Simulation summary

- amorphous In-Zn-O with In:Zn = 1:1, O atom (neighbours Zn at 1.95 Å (which has 4 O), Zn at 1.96 Å (4 O), In at 2.10 Å (3 O), In at 2.51 Å (5 O); 2.86 Å from the defect) at an O vacancy (charge 0; the missing O was bonded to 1 In and 2 Zn; nearest metals In at 1.2 Å, Zn at 1.8 Å, Zn at 1.8 Å, In at 3.4 Å and Zn at 3.5 Å), 1 eV broadening, energy scale calibrated to ZnO's measured peak: r2SCAN with a full core hole (remark: such values missed their lab check; a learned potential made the glass) E_peak (O K-edge XAS, peak 5 of 5) 546.9 eV